Calculated properties

Formula & Case & Method & Remark & E$_B$(Al 2p3/2) (adsorbate-free surface E$_{vac}$ = 0, calibrated to one experimental line) [eV] \\
\hline
clean (0001) face of Al$_2$O$_3$ in the alpha phase & surface Al atom (bonded to 3 O, and to F of the adsorbate; 0.3 Å above the adsorbate-free surface's top heavy atom; one of 3 alike) beside intact adsorbed TiF4, areal coverage of 0.73 per square nanometer & HSE06 ΔSCF on r²SCAN+rVV10 geometries & its lab check passed, but had no case like this; partly dissociated, with a bond stretched by over 18%; its calibration, in a metal, may not carry over & 79.11 \\